cesium magnesium fluoride CsMgF3 (Pm-3m) by r²SCAN => computed band gap 7.98 eV
RbKZn2F6 (P4/mmm) by HSE06@PBE => computed smallest direct gap 7.666 eV
Fe3Co2Pd intermetallic (P4/mmm) by GGA-PBE => formation energy -0.04 eV/atom
indium gallium aluminum oxide In2GaAlO6 (P-6m2), +2% uniaxial strain along [0001] by GGA-PBEsol => computed band gap 1.45 eV